With DFT (r2SCAN), we obtain for AlMg11Sr in No. 12 a resistivity times mean free path along worst axis of 21.0 ×10⁻¹⁶ Ω m². Calculations on Ga9Ge11Y12 in No. 38 with DFT (r2SCAN) yield a resistivity times mean free path along worst axis of 29.0 ×10⁻¹⁶ Ω m². Calculations on Y2FeSi4 in Amm2 with DFT (r2SCAN) yield a resistivity times mean free path along worst axis of 50.2 ×10⁻¹⁶ Ω m². Calculations on Al2Bi5O12 in No. 12 with DFT (r2SCAN) yield a resistivity times mean free path along worst axis of 155 ×10⁻¹⁶ Ω m² and a spin polarisation of current of -94 %. With r2SCAN+rVV10, we obtain for Bi3La6Se2Te in No. 12 a resistivity times mean free path along worst axis of 32.0 ×10⁻¹⁶ Ω m². With DFT (r2SCAN), we obtain for CaCuAu11 in C2/m a resistivity times mean free path along worst axis of 19.5 ×10⁻¹⁶ Ω m². With DFT (r2SCAN), we obtain for ScZr5P6 in C2/m a resistivity times mean free path along worst axis of 16.5 ×10⁻¹⁶ Ω m². Calculations on Ga2LaMg3 in No. 71 with DFT (r2SCAN) yield a resistivity times mean free path along worst axis of 52.8 ×10⁻¹⁶ Ω m². With DFT (r2SCAN), we obtain for B2LaNi5 in No. 71 a resistivity times mean free path along worst axis of 17.3 ×10⁻¹⁶ Ω m². With r2SCAN+rVV10, we obtain for calcium subnitride in No. 164 a resistivity times mean free path along worst axis of 303 ×10⁻¹⁶ Ω m². Calculations on Au11PtSr in No. 12 with DFT (r2SCAN) yield a resistivity times mean free path along worst axis of 26.2 ×10⁻¹⁶ Ω m². With DFT (r2SCAN), we obtain for AgPd3S4 in P42/m a resistivity times mean free path along worst axis of 59.4 ×10⁻¹⁶ Ω m². Calculations on Hf3N8Y5 in No. 166 with DFT (r2SCAN) yield a resistivity times mean free path along worst axis of 14.3 ×10⁻¹⁶ Ω m². With DFT (r2SCAN), we obtain for Cu2Ge2As3P in C2 a resistivity times mean free path along worst axis of 17.5 ×10⁻¹⁶ Ω m². With DFT (r2SCAN), we obtain for NSc2Zn in No. 63 a resistivity times mean free path along worst axis of 89.5 ×10⁻¹⁶ Ω m². Calculations on AgAuMg4Pd2 in No. 166 with DFT (r2SCAN) yield a resistivity times mean free path along worst axis of 9.89 ×10⁻¹⁶ Ω m².